DFT results

Compound  System  Method  Remark  n_avg (long-wavelength limit, mean over directions)
CuAu-ordered GaP₀.₅As₀.₅  +1% isotropic strain within the (001) plane  PBEsol  doubtful  3.531